Calculations on the gallium silicate model compound Si(OH)3-OGa(OH)2(H2O) undergoing Si–O cleavage by HF combined with H3O⁺ in aqueous medium (1 M pre-complexed etchant, +3 explicit H2O, associative route) with LC-ωPBE-D3(BJ)/SMD//B3LYP-D4 (remark: this method missed its lab check; includes the metal's uptake of water; the metal may hold too few waters; forms with a further bridge, which can be much lower, were left out) yield a G_rel of the 3rd intermediate (adduct, T = 25 °C, zero at isolated reactants) of -8.1 kJ/mol, a Gibbs free energy of the fourth transition state (H transfer) relative to the separated reactants at 25 °C of -3.8 kJ/mol, a free energy of the adduct INT4 relative to the isolated reactants at 25 °C of -31.9 kJ/mol, a G_rel of the 5th TS (Si-O bond scission, T = 25 °C, referenced to separated reactants) of 2.1 kJ/mol and a relative free energy of the product complex (PC) at 25 °C, with the sum of the isolated reactants set to zero of -28.1 kJ/mol.

With PBE0-D3(BJ)/SMD//B3LYP-D4, we obtain for the aqueous SiF3-OSi(OH)3 + HF reaction (Si–O cleavage, SiO2 cluster model) (6 extra explicit H2O, [etchant] = 1 M, associative pathway) (remark: this method missed its lab check) a G_rel of the 3rd intermediate (adduct, T = 25 °C, zero at isolated reactants) of -3.5 kJ/mol, a Gibbs energy ΔG of the fourth TS (silicon–oxygen bond cleavage and hydrogen transfer) relative to the separate reactants at 25 °C of 17.0 kJ/mol and a relative free energy of the product complex (PC) at 25 °C, with the sum of the isolated reactants set to zero of 1.0 kJ/mol.

With ωB97M-V/SMD//B3LYP-D4, we obtain for Si–N bond cleavage by aqueous HF2⁻ in the silicon nitride cluster model Si(NHSiH3)2(NH2)-NHSiH3 (3 extra explicit H2O, [etchant] = 1 M, associative pathway) (remark: this method missed its lab check) a G_rel of the 3rd intermediate (adduct, T = 25 °C, zero at isolated reactants) of 45.0 kJ/mol and a free energy of the adduct INT4 relative to the isolated reactants at 25 °C of 10.2 kJ/mol.

With ωB97M-V/C-PCM//B3LYP-D4, we obtain for Si–O bond cleavage in the silicon oxynitride cluster model Si(NH2)3-OSiH3 by H2F3⁻ in aqueous solution (3 extra explicit H2O, [etchant] = 1 M, associative pathway) (remark: this method missed its lab check) a G_rel of the 3rd intermediate (adduct, T = 25 °C, zero at isolated reactants) of -33.3 kJ/mol, a Gibbs energy ΔG of the fourth TS (silicon–oxygen bond cleavage and hydrogen transfer) relative to the separate reactants at 25 °C of 12.7 kJ/mol and a relative free energy of the product complex (PC) at 25 °C, with the sum of the isolated reactants set to zero of -24.8 kJ/mol.

Calculations on the aqueous cleavage of the Si-Si bond of SiH2(NH2)-SiH3 (a cluster model of silicon-rich nitride) by F⁻ (3 extra explicit H2O, [etchant] = 1 M, associative pathway) with LC-ωPBE-D3(BJ)/SMD//B3LYP-D4 (remark: this method missed its lab check) yield a G_rel of the 3rd intermediate (adduct, T = 25 °C, zero at isolated reactants) of 32.9 kJ/mol, a Gibbs energy of the fourth transition state relative to the separated reactants (Si-Si breaks, 25 °C) of 64.1 kJ/mol, a ΔG_INT4 relative to infinitely separated reactants (bond cleaved, new group on the centre), 25 °C of 23.5 kJ/mol, a Gibbs energy change from the isolated reactants to the fifth transition state (H transfer) at 25 °C of 27.9 kJ/mol and a relative free energy of the product complex (PC) at 25 °C, with the sum of the isolated reactants set to zero of -65.7 kJ/mol.

With ωB97M-V/C-PCM//B3LYP-D4, we obtain for the cleavage of the Si–O bond by aqueous OH⁻ in the SiF3-OSi(OH)3 cluster model of SiO2 (6 extra explicit H2O, [etchant] = 1 M, associative pathway) (remark: this method missed its lab check) a G_rel of the 3rd intermediate (adduct, T = 25 °C, zero at isolated reactants) of -67.7 kJ/mol, a free energy of the adduct INT4 relative to the isolated reactants at 25 °C of -24.1 kJ/mol, a Gibbs free energy at 25 °C of adduct intermediate Int5 referenced to the infinitely separated reactants of -47.8 kJ/mol and a relative free energy of the product complex (PC) at 25 °C, with the sum of the isolated reactants set to zero of -75.1 kJ/mol.

Calculations on the Al(OH)2(H2O)-PH2 + H2O2 reaction in water (Al–P bond oxidation, cluster model of AlP) (3 additional explicit water molecules, 1 M etchant, stepwise oxidation) with ωB97M-V/C-PCM//B3LYP-D4 (remark: this method missed its lab check; includes the metal's uptake of water; the metal may hold too few waters) yield a ΔG of INT3 vs. separated reactants (bond intact, new ligand other than H2O on the metal, 25 °C) of -59.1 kJ/mol and a relative free energy of the product complex (PC) at 25 °C, with the sum of the isolated reactants set to zero of -440.7 kJ/mol.

Calculations on Si–O bond cleavage in SiF3-OSn(OH)3 (tin silicate cluster model) by HF in aqueous solution (3 extra explicit H2O, [etchant] = 1 M, associative pathway) with ωB97M-V/C-PCM//B3LYP-D4 (remark: this method missed its lab check; includes the metal's uptake of water; the metal may hold too few waters; forms with a further bridge, which can be much lower, were left out) yield a G_rel of the 3rd intermediate (adduct, T = 25 °C, zero at isolated reactants) of -53.9 kJ/mol, a Gibbs energy ΔG of the fourth TS (silicon–oxygen bond cleavage and hydrogen transfer) relative to the separate reactants at 25 °C of -23.7 kJ/mol and a relative free energy of the product complex (PC) at 25 °C, with the sum of the isolated reactants set to zero of -42.3 kJ/mol.

With PBE0-D3(BJ)/SMD//B3LYP-D4, we obtain for Si–N bond cleavage in the silicon nitride cluster model Si(OH)2F-NHSiH3 by HF with H3PO4 in aqueous solution (1 M pre-complexed etchant, +3 explicit H2O, associative route) (remark: this method missed its lab check) a G_rel of the 3rd intermediate (adduct, T = 25 °C, zero at isolated reactants) of -16.0 kJ/mol, a free energy of the Si–N bond-breaking transition state TS4 relative to the isolated reactants at 25 °C of -2.0 kJ/mol and a relative free energy of the product complex (PC) at 25 °C, with the sum of the isolated reactants set to zero of -52.0 kJ/mol.

With r2SCAN-D4/SMD//B3LYP-D4, we obtain for aqueous scission of the Si-Si bond in SiF2-Si by water, assisted by NH3, on the edge of a 10-atom silicon cage terminated with H, a cluster model of Si (100) (3 extra explicit H2O, [etchant] = 1 M, associative pathway) (remark: this method missed its lab check) an INT3 free energy at 25 °C referenced to infinitely separated reactants (after bond scission, with a new group on the reaction center) of -8.3 kJ/mol, a Gibbs free energy of the fourth transition state (H transfer) relative to the separated reactants at 25 °C of -11.1 kJ/mol and a relative free energy of the product complex (PC) at 25 °C, with the sum of the isolated reactants set to zero of -94.2 kJ/mol.

With ωB97M-V/C-PCM//B3LYP-D4, we obtain for the cleavage of the Si–Si bond in the Si cluster model Si(SiH3)F2-SiH3 by aqueous F⁻ (6 extra explicit H2O, [etchant] = 1 M, associative pathway) (remark: this method missed its lab check) an INT3 free energy at 25 °C referenced to infinitely separated reactants (after bond scission, with a new group on the reaction center) of 28.9 kJ/mol, a Gibbs free energy change at 25 °C from the separated reactants to transition state 4 (in which 2 H transfers occur) of 26.8 kJ/mol and a relative free energy of the product complex (PC) at 25 °C, with the sum of the isolated reactants set to zero of -139.0 kJ/mol.